With r2SCAN+rVV10, we obtain for the short-circuited Ru(0001)/Pca2_1-Hf₀.₅Zr₀.₅O₂(111)/Ru(0001) heterostructure (6 cation planes thick, ordered alloy, hcp Ru strained to fit the film, abrupt single-domain model, polarization counted from cubic fluorite, polarized from bottom to top, with one added O atom just under cation plane 2 from the bottom (by its place in the cubic fluorite), one per 45 Å², neutral cell, planes counted from the interface that the polarization points away from) (remark: not checked against measurements; the defect is spread over several sites) an out-of-plane polar cation-anion offset in cation plane 1 of 0.40 Å, an out-of-plane polar cation-anion offset in cation plane 2 of 0.15 Å, an out-of-plane polar cation-anion offset in cation plane 3 of 0.14 Å, an out-of-plane polar cation-anion offset in cation plane 4 of 0.15 Å, an out-of-plane polar cation-anion offset in cation plane 5 of 0.15 Å and an out-of-plane polar cation-anion offset in cation plane 6 of 0.19 Å.